{"formula": "Sr3Ga2P4", "sg": "C2/c", "xc": "r²SCAN+rVV10", "largest principal value of the r2SCAN BTE lattice thermal conductivity tensor at 300 K [W/(m K)]": 2.86}
{"formula": "Ce4ZrO10", "sg": "R-3m", "xc": "HSE06", "calculated energy band gap [eV]": 3.36}
{"formula": "YbBr₂", "sg": "#58", "xc": "r²SCAN", "net magnetization [μB per atom]": 0.00}
{"formula": "LiMg2GaSe4", "sg": "Pmn21", "xc": "HSE06", "calculated direct band gap [eV]": 3.49}
{"formula": "SrZn₂As₂(0001)", "sg": "#164", "xc": "r²SCAN", "surface energy per unit area [J m⁻²]": 0.51}
{"formula": "Pd₂Se₃", "sg": "#60", "xc": "r²SCAN+rVV10, from the Fermi surface", "average plasma frequency [eV]": 3.26}
{"formula": "NaTaN2", "sg": "R-3m", "xc": "Meep, on r²SCAN with the gap of HSE06", "metalens zone efficiency at 532 nm [%]": 79.9}
{"formula": "Ge₂TeS", "sg": "#166", "xc": "r²SCAN", "formation energy from the elements [eV/atom]": -0.03}
{"formula": "Li₃Mg₄Zn₂", "sg": "#164", "xc": "r²SCAN", "mean atomic volume [Å3/atom]": 18.0}
{"formula": "Ta₄GaSi", "sg": "#124", "xc": "r²SCAN, for the best-conducting or the mean polarisation", "remark": "above a zero of ε1 at 1.19 eV that is too damped to count", "lowest plasmon resonance energy (max-conductivity or avg. polarization) [eV]": 21.13}
{"formula": "Tb₂Mg₃Co₂", "sg": "#65", "xc": "Meep, on r²SCAN", "wire-grid extinction ratio (ER) at λ = 193 nm [dB]": 4.4, "transmittance of the wire-grid polariser at a wavelength of 193 nm [%]": 20}
{"formula": "Rh₂Zn₃", "sg": "#83", "xc": "r²SCAN", "product λ⟨ω²⟩ of EPC constant and mean square phonon frequency in r2SCAN, with any SOC correction [meV²]": 36, "logarithmically averaged phonon energy ħω_log [meV]": 14.5}